Compound	System	Method	Remark	Result
α-cristobalite SiO₂(101) with a single-silanol density of 4.9 nm⁻²	reaction O-SiHMe2* + H → O-SiMe2* + H2 (hydrogen abstraction by a radical; following O-H* + SiH2Me2 → O-SiHMe2* + H2; the grafted Si is bonded to one O of the surface), calculated in a cell of 1.63 square nanometers	r²SCAN+rVV10	-	change in the cell's outward dipole (after the step, with any gaseous product gone, from the surface before the step) -0.01 e Å
fluorine-passivated Si(100)-2×1 surface with one fluorine atom on each dimer atom	etch step (*Si)2(*SiF)SiF + ClF(g) → (*Si)(*SiF)SiF2 + *SiCl (ClF breaking the Si-Si back bond), computational cell spanning 1.18 nm² in the surface plane	r²SCAN+rVV10	-	change in the cell's outward dipole (at the transition state, from the surface before the step) -0.05 e Å; Hirshfeld charge of the reacting F atom (at the transition state) -0.10 e; Hirshfeld charge of the reacting Cl atom (at the transition state) 0.04 e; change in the cell's outward dipole (with the products adsorbed, from the surface before the step) -0.04 e Å
amorphous Si₃N₄ surface with 4.3 F/nm² and 4.3 NH/nm²	etch step (*N)2SiF2 + HCl(g) → (*N)SiClF2 + *NH (HCl breaking the Si-N back bond; once the site has reacted with 1 HF), Si site, starting coordination 2 F (1.58, 1.58 Å) + 2 N (1.72, 1.74 Å), rupture of the 1.72 Å bond, lateral cell area 1.16 nm²	r²SCAN+rVV10	its edge-sharing tetrahedra may be unusually reactive; one patch of a glass that a learned potential made; one site of one small amorphous model; the surface is metastable, as it has a lower form	change in the cell's outward dipole (with the products adsorbed, from the surface before the step) 0.13 e Å
Ge(110):H (1 H per top Ge)	etch step (*Ge)(*GeH)2GeH + H2O(g) + H2O(g) → (*GeH)2GeH(OH) + *GeH + H2O(g) (H2O breaking the Ge-Ge back bond, with a second H2O as the proton's relay), computational cell spanning 1.36 nm² in the surface plane	r²SCAN+rVV10	-	change in the cell's outward dipole (after the step, with any gaseous product gone, from the surface before the step) 0.12 e Å